DFT results

zinc blende silicon carbide, Ti on the C site (Ti(C)), defect charge +2, off-center Ti resembling an interstitial next to a vacancy, scattering by free carriers excluded, 1e20 defects per cm³ / PBEsol (partly with r²SCAN force constants) + T-matrix and Boltzmann transport (remark: the same calculation in r2SCAN missed its lab check on dopants that give free carriers; the defect's scattering is probably a little low; may not be converged in the phonon mesh; from a small supercell, whose images affect the defect strongly) / phonon heat conductivity at a temperature of 200 K: 246 W/(m·K) / phonon heat conductivity at a temperature of 400 K: 133 W/(m·K) / phonon heat conductivity at a temperature of 600 K: 96.0 W/(m·K)
corundum (alumina), Hf on the Al site (Hf(Al)), neutral defect, S = 1/2, concentration 1 × 10²⁰ cm⁻³, directionally averaged / HSE06 (partly with r²SCAN force constants) + T-matrix and Boltzmann transport (remark: the same calculation in r2SCAN missed its lab check; leaves out scattering by the defect's spin or reorientation; may not be converged in the phonon mesh; the force constants are rough) / phonon heat conductivity at a temperature of 200 K: 35.8 W/(m·K) / phonon heat conductivity at a temperature of 400 K: 18.8 W/(m·K) / phonon heat conductivity at a temperature of 600 K: 13.2 W/(m·K)